DFT results

At the r2SCAN ΔSCF on r2SCAN+rVV10 geometries level, a surface N atom (bonded to 5 Ti, and to Si of the adsorbate; level with the adsorbate-free surface's top heavy atom) beside intact adsorbed SiH3(NMe2) on clean TiN(100) (coverage = 0.86/nm2) (remark: its lab check passed, but had no case like this) shows a core-level N 1s binding energy (from the Fermi level, calibrated to one measured line) of 397.45 eV, a core-level N 1s binding-energy shift (relative to the substrate's own line) of 0.23 eV, an initial-state part of the N 1s shift (relative to the substrate's own line) of -0.07 eV and a final-state (screening) part of the N 1s shift (relative to the substrate's own line) of 0.30 eV. According to r2SCAN ΔSCF on r2SCAN+rVV10 geometries, an N atom (bonded to 2 C and Hf, and to Hf of the surface) of intact adsorbed Hf(NEtMe)4 on fluorinated monoclinic HfO2(-111) surface (18.3 F/nm²) (coverage = 0.76/nm2) (remark: its lab check passed, but had no case like this; the surface is metastable, as it has a lower form; a bond of the surface opens) has a core-level N 1s binding energy (from the vacuum level of the adsorbate-free surface, calibrated to one measured line) of 405.08 eV. At the PBEsol ΔSCF on r2SCAN+rVV10 geometries level, an N atom (bonded to N, and to 3 Al of the surface) of intact adsorbed N2O on bare Al(111) surface (coverage = 0.91/nm2) (remark: its lab check passed, but had no case like this; at best metastable, as a reacted form is lower) shows a core-level N 1s binding energy (from the Fermi level, calibrated to one measured line) of 398.16 eV. According to HSE06 ΔSCF on r2SCAN+rVV10 geometries, an N atom (in C3H10NOSn; bonded to 2 C and Sn, and to Zn of the surface) of the adsorbed product of the step O-SnMe(NMe2)2* + H2O → O-SnMe(NMe2)(OH)* + HNMe2 (earlier: SnMe(NMe2)3 binds at O-H and loses NMe2 as HNMe2) on hydroxylated wurtzite ZnO(0001) with a bridging OH density of 5.6 × 10¹⁴ cm⁻² (coverage = 0.92/nm2) (remark: its lab check passed, but had no case like this; the slab has an unscreened polarization field; the slab's own field lowers the top's lines by roughly 0.2 eV against the substrate's; the product may have lower forms) has a core-level N 1s binding energy (from the vacuum level of the adsorbate-free surface, calibrated to one measured line) of 401.80 eV. At the HSE06 ΔSCF on r2SCAN+rVV10 geometries level, an N atom (in a molecule with no bond to the surface; bonded to 2 C and Ta; N-C 1.45 Å, N-Ta 2.04 Å; one of 4 alike) of intact adsorbed Ta(NMe2)5 on (0001)-oriented β-Si3N4 with surface concentrations of 6.0 × 10¹⁴ NH2/cm² and 6.0 × 10¹⁴ NH/cm² (coverage = 0.67/nm2) (remark: its lab check passed, but had no case like this) shows a core-level N 1s binding energy (from the vacuum level of the adsorbate-free surface, calibrated to one measured line) of 402.00 eV and a core-level N 1s binding-energy shift (relative to the substrate's own line) of 1.56 eV. At the r2SCAN ΔSCF on r2SCAN+rVV10 geometries level, an N atom (bonded to 2 C and Hf, and to Mo of the surface) of intact adsorbed HfCp(NMe2)3 on bare Mo(110) (coverage 0.89 per nm²) (remark: its lab check passed, but had no case like this; partly dissociated, with a bond stretched by over 18%) shows a core-level N 1s binding energy (from the Fermi level, calibrated to one measured line) of 398.49 eV. According to HSE06 ΔSCF on r2SCAN+rVV10 geometries, a surface N atom (bonded to 2 H, and to C of the adsorbate; accepting an H bond from N, donating an H bond to N; 0.9 Å above the adsorbate-free surface's top heavy atom) beside reacted CO (turned into CH2NO (with NH2 from the slab, on Ga)) on NH2/H-terminated GaN(10-10) (one NH2 on each top-layer Ga, one H on each top-layer N) (coverage = 1.01/nm2) (remark: its lab check passed, but had no case like this; other products may be lower) has a core-level N 1s binding energy (from the vacuum level of the adsorbate-free surface, calibrated to one measured line) of 403.73 eV and a core-level N 1s binding-energy shift (relative to the substrate's own line) of 2.55 eV. According to PBEsol ΔSCF on r2SCAN+rVV10 geometries, an N atom (in a molecule with no bond to the surface; bonded to H and 2 C; accepting an H bond from O, donating an H bond to O) of intact adsorbed HNMe2 on Si(100)-(2×1) with every dimer capped by one OH and one H, the OH groups aligned on one side of the row (coverage = 0.85/nm2) (remark: the surface is metastable, as it has a lower form) has a core-level N 1s binding energy (from the vacuum level of the adsorbate-free surface, calibrated to one measured line) of 404.30 eV. At the PBEsol ΔSCF on r2SCAN+rVV10 geometries level, an N atom (in C2H8N, which has no bond to the surface; bonded to 2 H and 2 C; donating 2 H bonds to O) of reacted HNMe2 (turned into C2H8N (with H from the slab, with no bond to the surface)) on OH-terminated anatase TiO2(001) (4.7 terminal OH nm⁻²) (coverage = 0.78/nm2) (remark: the real surface's full reconstruction is left out; other products may be lower) shows a core-level N 1s binding energy (from the vacuum level of the adsorbate-free surface, calibrated to one measured line) of 407.10 eV. At the r2SCAN ΔSCF on r2SCAN+rVV10 geometries level, a surface N atom (bonded to 2 H and Al, and to Al of the adsorbate; donating 2 H bonds to N; 0.1 Å above the adsorbate-free surface's top heavy atom) beside intact adsorbed AlMe3 on NH2/H-terminated AlN(10-10) (one NH2 on each top-layer Al, one H on each top-layer N) (coverage = 1.08/nm2) (remark: its lab check passed, but had no case like this) shows a core-level N 1s binding energy (from the vacuum level of the adsorbate-free surface, calibrated to one measured line) of 402.79 eV, a core-level N 1s binding-energy shift (relative to the substrate's own line) of 1.92 eV, an initial-state part of the N 1s shift (relative to the substrate's own line) of 0.95 eV and a final-state (screening) part of the N 1s shift (relative to the substrate's own line) of 0.97 eV. At the r2SCAN ΔSCF on r2SCAN+rVV10 geometries level, an N atom (bonded to 2 C and Si) of intact adsorbed SiH3(NiPr2) on unpassivated germanium (100) in the p(2×2) tilted-dimer structure (coverage = 0.78/nm2) (remark: its lab check passed, but had no case like this) shows a core-level N 1s binding energy (from the vacuum level of the adsorbate-free surface, calibrated to one measured line) of 403.42 eV. According to HSE06 ΔSCF on r2SCAN+rVV10 geometries, an N atom (bonded to N and C) of intact adsorbed benzotriazole on hydroxylated monoclinic ZrO2(-111), with 4.5 bridging OH per nm² (coverage 0.75 per nm²) (remark: its lab check passed, but had no case like this; at best metastable, as a reacted form is lower; a bond of the surface opens) has a core-level N 1s binding energy (from the vacuum level of the adsorbate-free surface, calibrated to one measured line) of 404.56 eV. At the HSE06 ΔSCF on r2SCAN+rVV10 geometries level, an N atom (in C8H19HfN2O2; bonded to 2 C and Hf; one of 2 alike) of the adsorbed product of the step O-Hf(NEtMe)3* + AcOH → O-Hf(NEtMe)2(OAc)* + HNEtMe (earlier: Hf(NEtMe)4 binds at O-H and loses NEtMe as HNEtMe) on hydroxylated α-cristobalite SiO2(101) (single silanols, 4.9 OH/nm²) (coverage = 0.61/nm2) (remark: its lab check passed, but had no case like this; the product may have lower forms) shows a core-level N 1s binding energy (from the vacuum level of the adsorbate-free surface, calibrated to one measured line) of 402.74 eV. At the PBEsol ΔSCF on HSE06 geometries level, an added N atom (bonded to 1 Si at 1.74 Å, 1 Ga at 1.94 Å, 1 Zn at 2.00 Å and 1 In at 2.17 Å; at the interface) at an O vacancy with added N (charge -1; at the interface) in a stack of bilayer of a-SiO2 on top of a-InGaZnO4 (remark: atoms' shifts narrowly missed their lab check; one small model of the interface; includes a wider rearrangement of the stack) shows a core-level N 1s binding energy (from the valence band maximum of amorphous InGaZnO4, calibrated to one measured line) of 395.55 eV. At the PBEsol ΔSCF on r2SCAN+rVV10 geometries level, an N atom (bonded to 2 C and Si) of intact adsorbed SiMe2(NMe2)2 on clean InP(110) (coverage = 0.68/nm2) (remark: its lab check passed, but had no case like this) shows a core-level N 1s binding energy (from the vacuum level of the adsorbate-free surface, calibrated to one measured line) of 403.82 eV.